Calculated properties

Crystal; Space group; Functional; Result
Bi3 Sr1; Pm-3n; PBE; formation energy per atom -0.3 eV/atom
La3 Pt2 Si1; Cmcm; r2SCAN, from the Fermi surface; ⟨ωp⟩ 2.69 eV